Simulation summary

We ran hybrid DFT (HSE06) on CdGaAsS (R3m) and found that its calculated bandgap is 1.34 eV.
When C₅H₃ClN₂O₂ (P1) (under 2 GPa pressure) is calculated with r²SCAN+rVV10, the calculated bandgap is 2.60 eV.
When Sn₅GeSi₄ (Imm2) is calculated with hybrid DFT (HSE06), the calculated bandgap is 0.84 eV.
We ran HISS on NbNiCuAl (P6₃mc) (constrained to the ZrNiCuAl lattice) and found that its calculated bandgap is 0.00 eV.